Computed values

At the r2SCAN+rVV10 level, the (110) surface of Zn2TiON2 (space group Cmc21) shows a surface energy of 1.77 J m-2.
At the r2SCAN+rVV10 level, a (211)-oriented Tl<sub>5</sub>Nb<sub>2</sub>S<sub>4</sub>Br<sub>9</sub> surface (space group Immm) (remark: perhaps lowered by a distortion) shows a surface energy of 0.24 J m-2.
According to r2SCAN+U, a (100)-oriented LiFeSi<sub>3</sub>O<sub>8</sub> surface (space group P-1) (remark: perhaps lowered by a distortion) has a surface energy of 1.10 J m-2.
According to r2SCAN+rVV10, the (10-4) surface of Ba2MgBr6 (space group P21/c) has a surface energy of 0.35 J m-2.